[CCSD(T)//ωB97X-D3(BJ)] electron-impact dissociative attachment of GaClI gas forming GaCl and I⁻ (remark: not checked against measurements): thermochemical threshold at 0 K = -2.14 eV
[RPBE-D3//r2SCAN+rVV10] SiMe3(NMe2) adsorbed on bare Ge(100), with buckled dimers (p(2×2)), coverage 0.78 per nm², intact (remark: the same calculation in r2SCAN+rVV10 missed its lab check): adsorbate binding energy Eb (more negative = stronger binding) = -1.02 eV
[r2SCAN+rVV10//rev-vdW-DF2] the reaction TiCpCl3* → TiCpCl2* + Cl* on Al-terminated Al3Ti(110) (remark: the same calculation in rev-vdW-DF2 missed its lab check; may include the slab's own magnetism): intrinsic activation energy of the surface step, from the adsorbed reactant = 0.40 eV, energy of the activated complex relative to the reactant in the gas phase = -0.72 eV
[DFT (LDA)] polar orthorhombic (Pca21) Hf0.5Zr0.5O2 with Ti on 6.25% of the cation sites, (001) film at +2% biaxial strain, one quasi-random Hf15Zr15Ti2O64 cell (remark: not checked against measurements): mean strain-clamped static permittivity, electronic plus ionic = 27.3, out-of-plane static dielectric constant at fixed strain = 27.6, ε∞ (mean) = 5.45, low-frequency dielectric constant along [100], the long axis, at constant strain = 23.0, clamped static relative permittivity along b = 31.2, static dielectric constant along the polar c axis at fixed strain = 27.6
[harmonic transition-state theory on r2SCAN+rVV10//rev-vdW-DF2] the reaction CH3NC(CH3)NCH2* → CH2NC(CH3)NCH2* + H* on Ni-terminated δ-Ni2Si(100) (axes b < a < c) (remark: the same calculation in rev-vdW-DF2 missed its lab check on barriers): log10(kf/s⁻¹) at 200 °C = 1.6, log10(kf/s⁻¹) at 300 °C = 3.4, log10(kf/s⁻¹) at 400 °C = 4.7, common logarithm of the rate constant of the back reaction in s⁻¹ per site, at 300 °C and unit coverages = 8.5, reactive sticking coefficient at 300 °C (log10) = 0.0
[ωB97X-D3(BJ)] the gas-phase reaction Zr(N(CH3)2)4 + Si(NH2)4 → Zr(NHSi(NH2)3)(N(CH3)2)3 + HN(CH3)2, second reactant: a molecular model of an amino group; surface modeled: silicon nitride: bond length r(Zr–N) (reactant 1, reacting bond) = 2.05 Å, Zr–N Mayer bond order in the first reactant (reacting bond) = 0.90, q_Hirshfeld(Zr) in the first reactant = 0.67 e, separation between the H and N atoms of the second reactant's reacting bond = 1.01 Å, Mayer bond order in reactant 2 of the H–N bond involved in the reaction = 0.95
[RPBE ΔSCF on r2SCAN+rVV10 geometries] gaseous tetrakis(isocyanato)silane (Si(NCO)4), C atom (bonded to O and N; one of 4 alike), isolated molecule: C 1s core ionization energy (vacuum-level reference, calibrated using one measured peak) = 295.14 eV, C 1s core-level shift with respect to C bound to 4 H atoms in gaseous CH₄ = 4.30 eV
[ωB97M-V//ωB97X-D3(BJ)] vapor-phase elimination of atomic Cl from GeCl₃(OH) to give GeCl₂(OH) (remark: not checked against measurements): bond cleavage energy at 0 K = 3.86 eV
[harmonic transition-state theory on rev-vdW-DF2] surface dissociation step Al(CH₃)ClF* + * → Al(CH₃)Cl* + F* on Al/Rh-terminated RhAl(110) (remark: this method missed its lab check on barriers): log10(kf/s⁻¹) at 200 °C = 5.4, log10(kf/s⁻¹) at 300 °C = 6.8, log10(kf/s⁻¹) at 400 °C = 7.8, common logarithm of the rate constant of the back reaction in s⁻¹ per site, at 300 °C and unit coverages = 11.5, reactive sticking coefficient at 300 °C (log10) = 0.0
[r2SCAN+rVV10] Y₂Si₂O₇ in the amorphous state, reaction Si-O + H2O → Si-OH + H-O of one molecule with one Si-O bond, at one 1.66 Å bond picked as typical, with the attacked Si bonded to 4 O, and the leaving O to 1 Si and 2 Y at angles of 99° and 126° to the bond (remark: not checked against measurements; a learned potential made the glass; other bonds change too; the search is unsure in glasses with a metal): reactant complex energy with respect to the isolated molecule and the empty glass = 0.52 eV
[a collision-limit estimate on ωB97M(2)//PBE0-D3(BJ)] gas-phase reaction NbO(NH2)3 → NbO(NH2)2 + NH2 (remark: not checked against measurements): log10 k∞ (s⁻¹), upper bound, 200 °C = -25.4, log10 k∞ (s⁻¹), upper bound, 300 °C = -17.9, log10 k∞ (s⁻¹), upper bound, 400 °C = -12.6
[transition-state theory on ωB97M-V//r2SCAN+rVV10] amorphous Si₃N₄ with 4.3 NH₂ and 4.3 NH per 100 Å² of surface, reaction N-H* + Ru(tmm)(CO)3 → N-Ru(CO)3(tmm·H)* (Ru(tmm)(CO)3 = tricarbonyl(trimethylenemethane)ruthenium) at a full inhibitor layer of methanesulfonic acid (bound by MeSO3H + NH2* → CH3SO3* + NH3; 3.4 per nm²), less one molecule per cell,, 1.16 nm² cell, gas at 10 Pa (remark: not checked against measurements; its edge-sharing tetrahedra may be unusually reactive; one patch of a glass that a learned potential made; the slab has a lower form; with estimated vibrations): common logarithm of the forward reaction rate coefficient (per second, from the adsorbed state) at 250 °C = -6.2